crystal	space group	case	theory	remark	result
2H-MoSe2 (P63/mmc) with V on 12.5% of the Mo sites (2.0×10²¹ cm⁻³)	-	bulk layered crystal, periodic array of neutral dopants, at the undoped r2SCAN+rVV10 lattice, no spin-orbit coupling	r²SCAN on r²SCAN+rVV10 geometries	not checked against measurements	doped-to-undoped band velocity ratio at the Fermi surface, corrected for supercell band folding 0.97; retained spectral weight (unfolded band, Fermi surface) 82 %; V contribution to the band at the Fermi level 15 %; Fermi-surface band character from the original atom on the dopant site, before substitution 9.3 %
an extra In atom in organosilicate glass (SiCOH) with two methyl groups to three Si	-	charge 0, mean over cells' lowest sites	r²SCAN	the glass is a bond-switching model	Bader charge on the In atom 0.15 e; total magnetic moment 1 μB
bare Cu(111)	-	reaction [C4H10O3P]* + MoCl5 → Cl* + [C4H10O3P]MoCl4* at a full inhibitor layer of butylphosphonic acid (bound by BuPO3H2 → PC4H10O3* + ½ H2; 5.4 per nm²), less one molecule per cell,, 1.48 nm² cell	rev-vdW-DF2//r²SCAN+rVV10	not checked against measurements; the reference layer relaxed to a lower form; the top may be a constrained point on the way into the layer	transition-state energy relative to the separated reactants 0.39 eV
otherwise H-covered 4H-SiC(000-1) with bilayer steps	-	reaction SiH2Cl2(g) → SiHCl2* + H* (dissociative adsorption) at two neighbouring atoms of a step's edge (bare Si and bare Si), 2.62 nm² cell	r²SCAN+rVV10	a structure isn't fully relaxed; its electronic state is in doubt	zero-point energy correction to the reaction energy from the separated reactants to the product 0.06 eV
low-density amorphous structure of InGaZnO4 at 5.24 grams per cubic centimetre	-	O atom (neighbours Zn at 1.85 Å (which has 4 O), Zn at 1.96 Å (4 O), In at 2.04 Å (5 O)), quenched, defect-free, sample ID 4, 1 eV broadening applied, energy calibrant: measured ZnO peak	LAK with a full core hole on r²SCAN geometries	not checked against measurements; a learned potential made the glass	O K-edge absorption cross section at the 1st of 2 peaks 0.94 Mb; O K-edge absorption cross section at the 2nd of 2 peaks 0.47 Mb
polar orthorhombic (Pca21) ZrO2 with Gd on 6.25% of the cation sites and compensating vacancies on 1.56% of the O sites	-	(001) film at +3% biaxial strain, one quasi-random Zr30Gd2O63 cell, uniform polarization reversal with oxygen crossing the cation planes, through Pbcm	r²SCAN	not checked against measurements	polarization switching barrier 176.2 meV per formula unit; energy of the polarization-reversed state with respect to the starting state, for a fixed dopant arrangement 12.8 meV per formula unit; switched charge density along c divided by two (Ps) 75.0 μC cm⁻²
non-crystalline In-Ga oxide of metal composition In:Ga = 1:2	-	In atom (neighbours O at 2.10, 2.11, 2.12, 2.14 and 2.15 Å; nearest metal Ga at 2.93 Å; 4.26 Å from the defect) at an O vacancy holding two H (charge +1; as two H on metals; the missing O was bonded to 1 In and 2 Ga; nearest metals Ga at 1.8 Å, In at 2.4 Å, In at 3.1 Å, Ga at 3.3 Å and Ga at 3.4 Å)	HSE06 on r²SCAN geometries	a learned potential made the glass; this form is never the stable one in HSE06	integrated s spin density within the atom's PAW sphere 0.001 electrons; p-orbital spin population in the atom's PAW sphere 0.001 electrons; d-projected spin population within the atomic PAW sphere 0.000 electrons
CH3CC adsorbed on W(110)	-	-	rev-vdW-DF2	-	total net Bader charge summed over the adsorbate atoms -1.39 e; ΔΦ (after minus before adsorption) at one adsorbate per 1.14 nm² -0.28 eV; harmonic ν_max of the adsorbate 2998 1/cm
barium magnesium germanide BaMgGe	P4/nmm	at the r2SCAN equilibrium geometry	LAK + Boltzmann transport with a constant mean free path	the same calculation in r2SCAN missed its lab check; its Fermi surface is small, so slight doping could change this greatly; the mean Hall coefficient's sign depends on the scattering that is assumed; so anisotropic that a polycrystal's value can lie far from the mean	ordinary RH (B ∥ a, B → 0, 295 K) -2.90 ×10⁻¹⁰ m³/C; normal Hall coefficient at 295 K in a weak magnetic field parallel to c (negative for n-type conduction) 27.9 ×10⁻¹⁰ m³/C; direction-averaged initial slope dρ_H/dB of the ordinary Hall resistivity at 295 K (negative if electron-like) 7.37 ×10⁻¹⁰ m³/C
Si(100)-(2×1), with one H on each dimer atom	-	O atom (in C10H14IrO4; bonded to C and Ir; one of 4 alike) of the adsorbed product of the step Si-H* + Ir(acac)3 → Si-Ir(acac)2* + Hacac, coverage 0.85 per nm²	r²SCAN on r²SCAN+rVV10 geometries	the product may have lower forms; less sure, as electrons probably drifted into a level that the hole pulls down	Bader charge on core-ionised O, counting the hole's positive charge -0.69 e; Bader electron gain ΔN of the adsorbate in response to core ionization (overestimates the transferred charge) 0.20
monoclinic (P21/c) HfO2 with Gd on 3.12% of the cation sites and F on 1.56% of the anion sites	-	stress-free, one quasi-random Hf31GdO63F cell	GGA-PBEsol	not checked against measurements	pseudocubic short-axis length 5.112 Å; pseudocubic lattice parameter bpc, with apc ≤ bpc ≤ cpc 5.186 Å; longest pseudocubic lattice constant 5.283 Å
ZnEt2 adsorbed on hydroxylated anatase TiO2(001), with 4.7 terminal OH per nm²	-	adsorbed without dissociation, 0.78/nm²	HSE06-D3//r²SCAN+rVV10	not checked against measurements; the real surface's reconstruction is left out	adsorption energy, defined as E(adsorbate/surface) − E(surface) − E(free adsorbate) -0.77 eV
gas-phase reaction BiH2(OH) → BiH + H2O	-	-	transition-state theory on CCSD(T)//PBE0-D3(BJ)	not checked against measurements; the products need a change of spin	log10 k∞ (s⁻¹) at 200 °C -3.7; log10 k∞ (s⁻¹) at 300 °C -0.7; log10 k∞ (s⁻¹) at 400 °C 1.4
gallium nitride GaN	-	pair made of an As dopant on a N site and a P dopant on a N site, q = +2, point group C1	r²SCAN	-	average distance between the defect P atom and 3 neighboring Ga atoms 2.251 Å; total spin magnetic moment 0 μB
Cl/Mo(100) with 2.5 Cl atoms nm⁻² adsorbed on the originally clean surface	-	in-plane supercell area: 0.79 nm2	rev-vdW-DF2//r²SCAN+rVV10	r2SCAN+rVV10 missed its lab check on level shifts; r2SCAN+rVV10's magnetism here may be an artefact	Φ 4.80 eV; work-function difference, modified minus unmodified surface 0.44 eV
reaction 2 NiAl(s) + AlH(CH3)2(g) → Ni2Al3(s) + 1/4 C(s) + 7/4 CH4(g)	-	-	rev-vdW-DF2	this method missed its lab check, putting depositions too far uphill	reaction energy without zero-point or thermal corrections -2.04 eV; ΔG_rxn (200 °C, each gas at 1 bar) -1.97 eV; ΔG_rxn (300 °C, each gas at 1 bar) -1.98 eV; ΔG_rxn (400 °C, each gas at 1 bar) -1.99 eV
heavily bismuth-doped InP (F-43m, 1.2×10²¹ dopant atoms/cm³ on 6.25% of the phosphorus sites)	-	regular array of uncharged dopant atoms, r2SCAN+rVV10-optimized cell of the undoped host, spin-orbit effects omitted	LAK on r²SCAN geometries	the same calculation in HSE06 missed its lab check	calculated bandgap shift upon doping, measured between the host-like band edges -0.225 eV
amorphous In-Ga-Zn oxide (In:Ga:Zn = 1:1:2)	-	O atom (bonded to 3 In and 1 Zn at 2.06 to 2.19 Å), defect-free, quenched sample 3	LAK on r²SCAN geometries	such values missed their lab check; a learned potential made the glass	NQCC C_Q for ¹⁷O 1.18 MHz
bond scission in SiIN(C(CH3)(NCH(CH3)2))(CH(CH3)2)* giving iPr-amd* + SiI* on NiSi(111) with mixed Ni/Si termination	-	iPr-amd: N,N'-diisopropylacetamidinate	r²SCAN+rVV10//rev-vdW-DF2	not checked against measurements; the surface itself rearranges	surface reaction energy ΔE, each adsorbate in its own cell -0.94 eV
free pair of neutral palladium and barium atoms	-	lowest electronic state found, unrestricted calculation	scalar-relativistic r²SCAN	-	mean-square total spin ⟨S²⟩ at a distance of 1.4 Å 0.00; mean-square total spin ⟨S²⟩ at a distance of 1.5 Å 0.00; mean-square total spin ⟨S²⟩ at a distance of 1.6 Å 0.00; mean-square total spin ⟨S²⟩ at a distance of 1.8 Å 0.00; mean-square total spin ⟨S²⟩ at a distance of 2 Å 0.00; mean-square total spin ⟨S²⟩ at a distance of 2.2 Å 0.00
2H-MoS2	-	As dopant on a S site	HSE06	may be too deep; not checked against measurements	(0/−) charge transition level above the VBM 0.10 eV; (0/−) charge transition level below the CBM 1.34 eV
methyl-terminated amorphous SiO2 with residual OH (2.8 Si-CH3 and 1.4 OH per nm²), a model of SiOCH	-	reaction OH* + Hhfac → hfac* + H2O (Hhfac = hexafluoroacetylacetone (enol)), 1.45 nm² periodic slab model	HSE06-D3(BJ)//r²SCAN+rVV10	r2SCAN+rVV10 missed its lab check on barriers; one patch of a glass that a learned potential made; the slab may have a lower form	activation barrier relative to the adsorbed state 1.20 eV; transition-state energy relative to the separated reactants 0.41 eV
bare α-Al2O3(0001)	-	etch step CH3F(g) → CH3 (on 1 O) + F (on 1 Al) (CH3F breaking its C-F bond), 1.37 nm² cell	transition-state theory on RPBE//r²SCAN+rVV10	not checked against measurements	log10(rate/s⁻¹) per free site, from the gas at 1 Torr and 250 °C -5.5; log10(rate/s⁻¹) per free site, from the gas at 1 Torr and 600 °C -2.3; log10 of the rate constant (s⁻¹) from the adsorbed state at 25 °C -6.6; log10 of the rate constant (s⁻¹) from the adsorbed state at 250 °C 1.7; log10 of the rate constant (s⁻¹) from the adsorbed state at 600 °C 6.2
cleavage of CH2CH* into CH2* and CH* on PtSi(011) terminated by Si (axis convention b < a < c)	-	-	optB88-vdW//rev-vdW-DF2	the same calculation in rev-vdW-DF2 missed its lab check	activation barrier relative to the adsorbed reactant 2.19 eV
gas-phase reaction Al(acac)I2 → Al(acac)I + I	-	acac: acetylacetonate	rev-vdW-DF2//PBE0-D3(BJ)	not checked against measurements	molar reaction enthalpy at 298 K 341.0 kJ mol⁻¹
the reaction MoO2I2* → MoOI2* + O* on Si-terminated Mo3Si(110)	-	-	harmonic transition-state theory on r²SCAN+rVV10//rev-vdW-DF2	the same calculation in rev-vdW-DF2 missed its lab check on barriers; it probably has a faster way to split	base-10 logarithm of the forward reaction rate constant in s⁻¹ at 200 °C 5.0; base-10 logarithm of the forward reaction rate constant in s⁻¹ at 300 °C 6.4; base-10 logarithm of the forward reaction rate constant in s⁻¹ at 400 °C 7.5; log10 of the reverse rate constant in s⁻¹ at 300 °C, per site at unit coverages 7.0; base-10 logarithm of the reactive sticking coefficient at 300 °C 0.0
two-HF pathway for Si–O cleavage in the Si(OSiH3)F2-OSiH3 model of SiO2 in aqueous solution	-	reactants plus 3 explicit H2O, preformed etchant complex conc. 1 M, associative mechanism	PBE0-D3(BJ)/SMD//B3LYP-D4	this method missed its lab check; in ωB97M-V/SMD it lies below a neighboring minimum, so is no barrier from that side	TS2 free energy vs. free reactants (2 H transfers, 25 °C) 44.1 kJ mol⁻¹
beta-Si3N4	-	pair made of a missing N atom and a H interstitial defect, charge +1, spin 1/2, on the N site with 3 Si at a mean 1.73 Å, about Cs symmetry, nucleus: Si with 1 H at 1.54 Å and 3 N at 1.70 to 1.71 Å, 3.38 Å from the atom with the most spin	r²SCAN on HSE06 geometries	this charge is never the stable one	spin-up minus spin-down electron count in the atom's Voronoi cell 0.082 electrons
gaseous MoO2(NH2)2	-	name: diamidodioxomolybdenum	ωB97M-V without VV10//ωB97X-D3(BJ)	not checked against measurements	electronic contribution to the mean static polarizability 9.57 Å³
SiO2 on Si0.75Ge0.25(110) strained to Si	-	Si dangling bond (backed by three Si, a centre of the Pb family) near the interface, 1.0 Å into the Si0.75Ge0.25 from interface 1	TASK	one site in one model; one charge is only metastable; the same calculation in HSE06 failed its lab check on Si and SiC	trap energy ET − EV for the +1/0 transition, with respect to the Si0.75Ge0.25 valence band -0.45 eV
zinc blende Ga0.75Sc0.25N doped with 8.33% Y on the cation sites	-	0 GPa, Ga32Sc12Y4N48 quasirandom supercell, single configuration	r²SCAN+rVV10	-	ECN(N) 3.8; average bond distance of N to its bonded neighbors 2.000 Å
intermediate minimum along the reaction coordinate for Ge–Si scission by HF in the water-solvated SiGe model cluster GeF3-SiH3	-	3 further explicit waters, etchant at 1 mol/L, associative path; at this point: adduct	ωB97M-V/SMD//B3LYP-D4	-	Ge(central)–Si(leaving) Wiberg index 0.91; IAO net charge q(Ge) of the central atom 1.47 e; charge of the departing Si atom in the intrinsic atomic orbital basis 0.45 e